Simulation summary

crystal; space group; method; ΔE relative to Imma (form 1) [meV/atom]
InGaZnO4; R3m; MACE-MPA-0 (machine-learned potential); -24.09